| Crystal | System | Functional | Remark | Result |
|---|---|---|---|---|
| slab model of the monoclinic HfO₂ (111) surface (P21/c, free-standing, 8 cation layers) | double-sided H₂O adsorption, 4 per side per 49 Å² cell | r2SCAN+rVV10 | not checked against measurements | cation layer 1 effective coordination number (layers numbered from the surface, mean of top and bottom) 6.7; cation layer 2 effective coordination number (layers numbered from the surface, mean of top and bottom) 6.7; cation layer 3 effective coordination number (layers numbered from the surface, mean of top and bottom) 6.8; cation layer 4 effective coordination number (layers numbered from the surface, mean of top and bottom) 6.7 |
| a free-standing (011) film of 7 cation layers cut from monoclinic (P21/c) Hf0.5Zr0.5O2 | Hf and Zr in alternate planes, bare | r2SCAN+rVV10 | not checked against measurements | eff. coordination no., cation layer 1 from the higher-vacuum-level side 4.6; eff. coordination no., cation layer 2 from the higher-vacuum-level side 6.2; eff. coordination no., cation layer 3 from the higher-vacuum-level side 6.8; eff. coordination no., cation layer 4 from the higher-vacuum-level side 6.7; eff. coordination no., cation layer 5 from the higher-vacuum-level side 6.8; eff. coordination no., cation layer 6 from the higher-vacuum-level side 6.5 |
| freestanding (010)-oriented antipolar Pbca ZrO₂ thin film with a thickness of 6 cation layers | Miller indices based on a 10.1 × 5.3 × 5.1 Å unit cell, relaxed in-plane lattice constants, areas taken before relaxation, unpassivated | r2SCAN+rVV10 | not checked against measurements | cation layer 1 effective coordination number (layers numbered from the surface, mean of top and bottom) 5.1; cation layer 2 effective coordination number (layers numbered from the surface, mean of top and bottom) 6.7; cation layer 3 effective coordination number (layers numbered from the surface, mean of top and bottom) 6.8 |